Simulation summary

- NbW5Mo2 in C2/m, neutral Nb-on-W antisite (next to 2 Nb and 6 W), 24-atom cell, from the pure elements: r²SCAN formation energy -0.16 eV
- Ag2ZnSiTe4 in I-42m, neutral point defect V(Te), 32-atom cell: r²SCAN mean radial displacement of the defect's first coordination shell (positive outward) -0.505 Å, largest host-atom relaxation distance 1.195 Å
- (110)-oriented MgAuIn surface in F-43m, 4.5 Å film: r2SCAN+SOC work function φ 3.95 eV
- (11-20)-oriented Ba4SiGe surface in R-3m, 11.1 Å film: LDA (remark: doubtful: it includes the strain energy of another functional's geometry) surface energy γ 0.49 J/m^2
- (010)-oriented CaLaIrCu surface in Amm2, 10.1 Å film: GGA-PBEsol surface energy γ 1.23 J/m^2
- CaFeSbO5 in C2/c: DSH calculated largest spacing between adjacent energy levels near the Fermi level 5.745 eV, calculated HOMO-LUMO gap 5.745 eV, maximum site-projected spin moment 4.210 μ_B
- (100)-oriented SrAg2Zn2 surface in P4/nmm, 4.5 Å film: HSE (remark: doubtful: it includes the strain energy of another functional's geometry) surface energy γ 0.68 J/m^2
- (10-10)-oriented Y3Pt2AgIn3 surface in P-62m, 6.7 Å film: HSE work function φ 3.38 eV
- La5SnTe4 in I4/m: GGA-PBEsol electronic density of states near the Fermi level (within about 0.4 eV) 0.568 states/eV per atom
- In4AlP2As3 in Cm, (010) surface, 4.2 Å film: LDA calculated min. direct gap 1.724 eV
- Y3BiO6 in R-3, La substituting for Y, 1 in 12: r²SCAN calculated largest spacing between adjacent energy levels near the Fermi level 3.091 eV, calculated HOMO-LUMO gap 3.091 eV
- Ag2Sn in I4/mmm: HISS+SOC electronic density of states near the Fermi level (within about 0.2 eV) 0.266 states/eV per atom
- HfNbAu in P4/nmm, (100) surface, 6.8 Å film: MS0 calculated band-gap energy 0.00 eV
- Hf2CN4 in P-3m1: HISS+SOC calculated min. direct gap 4.383 eV
- La3Ru2Cu4 in C2/m, (010) surface, 4.2 Å film: HSE (remark: doubtful: it includes the strain energy of another functional's geometry) surface energy γ 0.93 J/m^2
- Ta2CrMn3 in R-3m: LDA electronic density of states near the Fermi level (within about 0.4 eV) 1.348 states/eV per atom, spin polarization P close to the Fermi level 7.76 %, maximum site-projected spin moment 0.897 μ_B
- BeZn3Te4 in I-42m, (100) surface, 8.9 Å film: HISS calculated band-gap energy 1.84 eV
- (110)-oriented KSrRhH6 surface in F-43m, 10.8 Å film: mBEEF ionization potential 5.38 eV
- MgLaPdSi2 in I-4m2, As substituting for Si, 1 in 10: r2SCAN+SOC electronic density of states near the Fermi level (within about 0.4 eV) 0.241 states/eV per atom
- Ca4Pt3Ag in R-3m: r²SCAN volume per atom 21.7 Å³ per atom
- CsTaP2O8 in C2/m, neutral point defect V(Cs), 48-atom cell, from the pure elements: PET-OMat-S (machine-learned potential) formation energy 5.00 eV
- Sc4FeCo3 in Fmmm: r²SCAN volume per atom 14.9 Å³ per atom
- Hf2Pt9Zn in P4/mmm, point defect Au(Pt) (site 2 of 4), 1 in 18: r2SCAN+SOC (remark: doubtful: it includes the strain energy of another functional's geometry) substitutional energy 0.69 eV
- Ni2CuAl5 in R3m: HSE03 electronic density of states near the Fermi level (within about 0.2 eV) 0.295 states/eV per atom